trigonal VW3S4Te4 in P3m1, #156
functional: PET-OMat-S (machine-learned potential)
remark: doubtful: it includes the strain energy of another functional's geometry
formation energy: -0.3 eV/atom

trigonal strontium arsenide (Sr3As2) in P-3m1, #164
functional: PET-OMat-S (machine-learned potential)
remark: doubtful: it relaxed to a cell whose proportions differ from the given one's by over 8%
formation energy: -1.1 eV/atom
measured: Sr3As2 (phase not stated): formation enthalpy -147.3 kcal/mol (298 K)

α-tetrathiafulvalene (C6H4S4) in P21/c, #14, pressure: 1 GPa
functional: HSE06+D3(BJ)
remark: doubtful
mean electron effective mass: 1.20 m_e

monoclinic SrSi4O9 in C2, #5
functional: MACE-MPA-0 (machine-learned potential)
formation energy: -3.0 eV/atom